{"formula": "TaWS4", "sg": "R3m", "case": "2 + 2 superlattice", "xc": "LDA", "density of states within about 0.4 eV of the Fermi level [states/eV per atom]": 0.330}
{"formula": "SiGeO4", "sg": "I-4", "case": "1 + 1 superlattice", "xc": "G0W0+BSE", "binding energy of the lowest direct exciton [eV]": 1.500, "refractive index at 589 nm with excitons": 1.569}
{"formula": "CaTlSeBr", "sg": "R3m", "xc": "HSE06", "calculated band gap [eV]": 2.99}
{"formula": "AgCuCdSnSe2S2", "sg": "P-4", "case": "2 + 2 superlattice", "xc": "r²SCAN", "formation energy [eV/atom]": -0.45}
{"formula": "Ba2HgSn", "sg": "P4/mmm", "xc": "GGA-PBEsol", "density of states within about 0.4 eV of the Fermi level [states/eV per atom]": 0.663}
{"formula": "cubic perovskite lanthanum aluminium oxide", "lab value": "LaAlO3 (phase not stated): refractive index 4.98 (at 299792 nm, at 1 THz)", "xc": "HSE06", "onset of strong absorption (10 per μm) [eV]": 6.817, "reflectance at 589 nm [%]": 11.12, "refractive index at 589 nm": 2.001, "extinction coefficient at 589 nm": 0.000, "refractive index at 193 nm": 2.518, "extinction coefficient at 193 nm": 0.033}
{"formula": "A15 Ta₃Ge", "xc": "r²SCAN", "volume [Å³/atom]": 17.1}
{"formula": "BaSrNi2S6", "sg": "P-6m2", "case": "1 + 1 superlattice", "xc": "PET-OMat-S (machine-learned potential)", "highest zone-centre vibration of the computed cell [cm⁻¹]": 338.9}